## Ta2W3 [P4/mmm]
r²SCAN results
avg. Bader vol. (Ta): 14.6 Å3
avg. Bader vol. (W): 17.9 Å3

## Tl₂Cu₂TeO₆ [C2/m]
HSE results
largest sphere-integrated Cu moment magnitude: 0.74 μB